Calculated properties

| compound | symmetry | system | theory | result |
|---|---|---|---|---|
| NbCr7 | I4/mmm, No. 139 | - | PBEsol | lowest optical phonon at the zone centre (negative if imaginary) 162.7 cm⁻¹ |
| Al6P5As | C222 | +1.6% uniaxial strain along [010] | r2SCAN | lowest optical phonon at the zone centre (negative if imaginary) 121.9 cm⁻¹; mean lattice thermal conductivity at 300 K 50.31 W/(m K); mean lattice thermal conductivity at 300 K with a single isotope of each element 50.31 W/(m K) |
| GaBrI2 | C2/m, No. 12 | at 4.5 GPa | rVV10 | lowest optical phonon at the zone centre (negative if imaginary) 23.27 cm⁻¹ |
| Al3B2As5 | R3m, No. 160 | -1.2% biaxial strain in the (10-10) plane | r2SCAN | lowest optical phonon at the zone centre (negative if imaginary) 54.36 cm⁻¹ |
| InGa2AsSb2 | Cm | - | PBEsol | lowest optical phonon at the zone centre (negative if imaginary) 43.91 cm⁻¹; mean lattice thermal conductivity at 300 K 10.89 W/(m K); mean lattice thermal conductivity at 300 K with a single isotope of each element 10.97 W/(m K) |
| ZrW2Mo5 | I4/mmm, No. 139 | on the lattice of TaW2Mo5 | HSE06 | lowest optical phonon at the zone centre (negative if imaginary) 126.6 cm⁻¹ |
| CdLiVO4 | Cmcm | at 5 GPa | r2SCAN | lowest optical phonon at the zone centre (negative if imaginary) 93.97 cm⁻¹; mean electronic relative permittivity 3.893; long-wavelength refractive index (mean over directions) 1.973 |
| As4Se5 | P21/m, No. 11 | at 3 GPa | r2SCAN+D3(BJ) | lowest optical phonon at the zone centre (negative if imaginary) 23.29 cm⁻¹ |